(101) surface of α-cristobalite SiO2 with a single-silanol density of 4.9 nm⁻², C atom (in C4H13N2OSn; bonded to 3 H and N; one of 4 alike) of the adsorbed product of the step O-Sn(NMe2)3* + H2O → O-Sn(NMe2)2(OH)* + HNMe2 (earlier: Sn(NMe2)4 binds at O-H and loses NMe2 as HNMe2), coverage 0.61 per nm²
functional: r2SCAN ΔSCF on r2SCAN+rVV10 geometries
remark: its lab check passed, but had no case like this; the product may have lower forms
BE(C 1s) relative to E_vac of the surface prior to adsorption (single-line experimental calibration): 291.22 eV